First-principles data

O3-sodium titanium disulfide (R3̄m, #166) was studied in r2SCAN, from the optical spectrum, where its plasma frequency of the conduction electrons equals 1.66 eV. Within r2SCAN, from the optical spectrum, Ta₃AgS₆ (P6̄2m, #189) is found to have a plasma frequency of the conduction electrons of 2.57 eV. Within r2SCAN, from the optical spectrum, YPd2Si2 (I4/mmm) is found to have a plasma frequency of the conduction electrons of 5.56 eV. In₂Pd₂Mg (P3̄m1, #164) was studied in r2SCAN, from the optical spectrum, where its plasma frequency of the conduction electrons equals 6.58 eV. Hg₆GeSe (P3m1, #156) was studied in r2SCAN+rVV10, from the optical spectrum, where its plasma frequency of the conduction electrons equals 3.16 eV. Within r2SCAN, from the optical spectrum, BaInSn4 (P6/mmm) is found to have a plasma frequency of the conduction electrons of 6.46 eV. PdV₂ (Fmmm, #69) was studied in r2SCAN, from the optical spectrum, where its plasma frequency of the conduction electrons equals 5.11 eV. AlFe₁₆Ti₇Si₈ (Fm3̄m, #225) was studied in r2SCAN, from the optical spectrum, where its plasma frequency of the conduction electrons equals 1.62 eV. InMgLi₂ (F4̄3m, #216) was studied in r2SCAN, from the optical spectrum, where its plasma frequency of the conduction electrons equals 6.28 eV. Sr8Cu3In4N5 (Immm) was studied in r2SCAN+rVV10, from the optical spectrum, where its plasma frequency of the conduction electrons equals 2.26 eV. Within r2SCAN, from the optical spectrum, Nb₂SrBaO₆ (Fm3̄m, #225) is found to have a plasma frequency of the conduction electrons of 4.74 eV. TaInSe₂ (P6̄m2, #187) was studied in r2SCAN+rVV10, from the optical spectrum, where its plasma frequency of the conduction electrons equals 3.55 eV. antiperovskite Pt₃SrP was studied in r2SCAN, from the optical spectrum, where its plasma frequency of the conduction electrons equals 3.66 eV. Within r2SCAN+rVV10, from the optical spectrum, PtBa₂K₂ (P3m1, #156) is found to have a plasma frequency of the conduction electrons of 2.73 eV. Within PBEsol, from the optical spectrum, CdCs₄C₁₆ (P3̄m1, #164) (wavelength: 633, thickness: 10) is found to have a plasma frequency of the conduction electrons of 2.75 eV. Within r2SCAN+rVV10, from the optical spectrum, HfBF (P3̄m1, #164) is found to have a plasma frequency of the conduction electrons of 4.10 eV. Rh₄Ca₃K₉Si₄ (P4/nmm, #129) was studied in r2SCAN, from the optical spectrum, where its plasma frequency of the conduction electrons equals 2.81 eV. Within r2SCAN, from the optical spectrum, Ru₂HfMg₂ (I4/mmm, #139) is found to have a plasma frequency of the conduction electrons of 4.33 eV. HgIn2Sn2 (P21/m) was studied in r2SCAN+rVV10, from the optical spectrum, where its plasma frequency of the conduction electrons equals 6.37 eV. Cr₃GeC (Cmcm, #63) (wavelength: 532, thickness: 10) was studied in r2SCAN, from the optical spectrum, where its plasma frequency of the conduction electrons equals 2.35 eV. Ti2InB2 (P-6m2) was studied in r2SCAN+rVV10, from the optical spectrum, where its plasma frequency of the conduction electrons equals 3.74 eV. Within PBE, from the optical spectrum, Ca2Zr2S5 (P-3m1) (wavelength: 633, thickness: 10) is found to have a plasma frequency of the conduction electrons of 3.10 eV. Cu₂Li₃P₂ (P3m1, #156) was studied in r2SCAN, from the optical spectrum, where its plasma frequency of the conduction electrons equals 4.27 eV. Within r2SCAN, from the optical spectrum, PdNiTe (Pnma, #62) is found to have a plasma frequency of the conduction electrons of 3.66 eV.